SrSiF6 [R-3m] | r2SCAN | net moment: 0.00 μB per atom
K2Nb5O9 [#123] | r2SCAN | net moment: 0.00 μB per atom
PtSnO4(CO2) [#10] | r2SCAN+rVV10 | net moment: 0.00 μB per atom
ZrTi2N4 [#63] | r2SCAN | net moment: 0.00 μB per atom
Pt2O3 [Cmmm] | r2SCAN | net moment: 0.00 μB per atom
rutile FeO2 | r2SCAN | net moment: 0.00 μB per atom
Ag2ZnIn [Fm-3m] | r2SCAN+rVV10 | net moment: 0.00 μB per atom
VSnAs2 [P-1] | r2SCAN+rVV10 | net moment: 0.00 μB per atom